Computed values

Q: What does r2SCAN+rVV10 give for a (111) superlattice composed of the perovskites SrTiO₃ and CaZrO₃ (3 and 1 cation planes in turn, stress-free, space group R3) (remark: not checked against measurements)?
A: The ECN of Ca is 6.2, the max. Ca displacement from ideal site is 0.40 Å, the average distance from Ti to its bonded neighbors is 1.952 Å, the shortest bond distance involving titanium is 1.880 Å, the ECN of Ti is 5.8 and the max. Ti displacement from ideal site is 0.13 Å.

Task: estimate the r2SCAN+rVV10 result for calcium-doped tetragonal Hf₀.₅Zr₀.₅O₂ (space group P42/nmc) with Ca on 9.38% of its cation sites and compensating vacancies on 4.69% of its O sites (zero stress, one Zr₁₅Hf₁₄Ca₃O₆₁ special quasirandom structure (SQS)) (remark: the tetragonal cell is distorted, and is tetragonal only on average; nearer to cubic than to tetragonal).
Answer: effective coordination number (ECN) of Ca 6.7, mean bond length at Ca sites 2.368 Å, effective coordination number (ECN) of Hf 6.7, mean bond length at Hf sites 2.129 Å, effective coordination number (ECN) of Zr 6.8 and mean bond length at Zr sites 2.153 Å

Q: What does r2SCAN+rVV10 give for monoclinic (P21/c) HfO2 with Ca on 3.12% of the cation sites and compensating vacancies on 1.56% of the O sites (clamped to the polar phase's (111) plane at +3% biaxial strain, in its own lowest orientation, one quasi-random Hf31CaO63 cell)?
A: The effective coordination number (ECN) of Ca is 5.9, the mean bond length at Ca sites is 2.282 Å, the effective coordination number (ECN) of Hf is 6.6, the mean bond length at Hf sites is 2.126 Å, the effective coordination number (ECN) of O is 3.4 and the mean bond length at O sites is 2.127 Å.

Q: What does r2SCAN+rVV10 give for polar orthorhombic (space group No. 29) ZrO₂ with Ca on 3.12% of cation sites, compensating V_O on 1.56% and uncompensated V_O on 3.12% of O sites (zero stress, one Zr₃₁CaO₆₁ special quasirandom structure (SQS))?
A: The effective coordination number (ECN) of Ca is 5.9, the mean bond length at Ca sites is 2.300 Å, the effective coordination number (ECN) of Zr is 6.4, the mean bond length at Zr sites is 2.140 Å, the effective coordination number (ECN) of O is 3.4 and the mean bond length at O sites is 2.142 Å.

Task: estimate the r2SCAN+rVV10 result for calcium-doped HfO₂ in the polar Pca2_1 phase, Ca on 6.25% of cation sites with compensating V_O on 3.12% of O sites ((001) film, -2% biaxial strain, one Hf₃₀Ca₂O₆₂ SQS).
Answer: effective coordination number (ECN) of Ca 5.8, mean bond length at Ca sites 2.284 Å, effective coordination number (ECN) of Hf 6.6, mean bond length at Hf sites 2.109 Å, effective coordination number (ECN) of O 3.4 and mean bond length at O sites 2.113 Å

Q: What does r2SCAN+rVV10 give for Ca:Hf₀.₅Zr₀.₅O₂ in the antipolar Pbca phase, 3.12 cation% Ca, with compensating V_O on 1.56% of O sites (in-plane cell vectors of the polar phase's (001) plane scaled by -2% biaxial strain, own orientation of lowest energy, one special quasi-random Zr₁₆Hf₁₅CaO₆₃ cell)?
A: The effective coordination number (ECN) of Ca is 6.0, the mean bond length at Ca sites is 2.304 Å, the effective coordination number (ECN) of Hf is 6.7, the mean bond length at Hf sites is 2.127 Å, the effective coordination number (ECN) of Zr is 6.7 and the mean bond length at Zr sites is 2.147 Å.

Q: What does r2SCAN+rVV10 give for calcium-doped tetragonal ZrO₂ (space group P42/nmc) with Ca on 3.12% of its cation sites and compensating vacancies on 1.56% of its O sites (in-plane cell vectors of the polar phase's (111) plane scaled by 0% biaxial strain, own orientation of lowest energy, one special quasi-random Zr₃₁CaO₆₃ cell)?
A: The effective coordination number (ECN) of Ca is 6.7, the mean bond length at Ca sites is 2.322 Å, the effective coordination number (ECN) of Zr is 6.6, the mean bond length at Zr sites is 2.154 Å, the effective coordination number (ECN) of O is 3.3 and the mean bond length at O sites is 2.158 Å.

Task: estimate the r2SCAN+rVV10 result for monoclinic (P21/c) Hf0.25Zr0.75O2 with Ca on 3.12% of the cation sites and compensating vacancies on 1.56% of the O sites (stress-free, one quasi-random Zr24Hf7CaO63 cell).
Answer: effective coordination number (ECN) of Ca 5.9, mean bond length at Ca sites 2.272 Å, effective coordination number (ECN) of Zr 6.6, mean bond length at Zr sites 2.138 Å, effective coordination number (ECN) of Hf 6.7 and mean bond length at Hf sites 2.130 Å

Task: estimate the r2SCAN+rVV10 result for Ca-doped monoclinic Hf₀.₅Zr₀.₅O₂ (P21/c) with Ca on 6.25% of cation sites and charge-compensating vacancies on 3.12% of O sites (in-plane cell vectors of the polar phase's (001) plane scaled by 0% biaxial strain, own orientation of lowest energy, one special quasi-random Hf₁₅Zr₁₅Ca₂O₆₂ cell).
Answer: effective coordination number (ECN) of Ca 5.8, mean bond length at Ca sites 2.279 Å, effective coordination number (ECN) of Hf 6.6, mean bond length at Hf sites 2.120 Å, effective coordination number (ECN) of Zr 6.5 and mean bond length at Zr sites 2.132 Å

Q: What does r2SCAN+rVV10 give for Ca-Mo co-doped m-HfO₂ (P21/c), 6.25 cat% Ca and 6.25 cat% Mo (zero stress, one Hf₂₈Ca₂Mo₂O₆₄ special quasirandom structure (SQS))?
A: The effective coordination number (ECN) of Ca is 6.6, the mean bond length at Ca sites is 2.277 Å, the effective coordination number (ECN) of Hf is 6.6, the mean bond length at Hf sites is 2.123 Å, the effective coordination number (ECN) of Mo is 6.1 and the mean bond length at Mo sites is 1.962 Å.

Task: estimate the r2SCAN+rVV10 result for monoclinic (P21/c) HfO2 with Ca on 6.25% of the cation sites and compensating vacancies on 3.12% of the O sites (stress-free, one quasi-random Hf30Ca2O62 cell).
Answer: effective coordination number (ECN) of Ca 5.8, mean bond length at Ca sites 2.261 Å, effective coordination number (ECN) of Hf 6.6, mean bond length at Hf sites 2.121 Å, effective coordination number (ECN) of O 3.4 and mean bond length at O sites 2.127 Å

Q: What does r2SCAN+rVV10 give for Ca:ZrO₂ in the antipolar Pbca phase, 6.25 cation% Ca, with compensating V_O on 3.12% of O sites (zero stress, one Zr₃₀Ca₂O₆₂ special quasirandom structure (SQS))?
A: The effective coordination number (ECN) of Ca is 5.8, the mean bond length at Ca sites is 2.315 Å, the effective coordination number (ECN) of Zr is 6.6, the mean bond length at Zr sites is 2.142 Å, the effective coordination number (ECN) of O is 3.4 and the mean bond length at O sites is 2.145 Å.

Task: estimate the r2SCAN+rVV10 result for ZrO₂, tetragonal, S.G. P42/nmc, cation sites 6.25% Ca and 6.25% W (zero stress, one Zr₂₈Ca₂W₂O₆₄ special quasirandom structure (SQS)).
Answer: effective coordination number (ECN) of Ca 7.6, mean bond length at Ca sites 2.358 Å, effective coordination number (ECN) of Zr 6.5, mean bond length at Zr sites 2.146 Å, effective coordination number (ECN) of W 4.8 and mean bond length at W sites 1.867 Å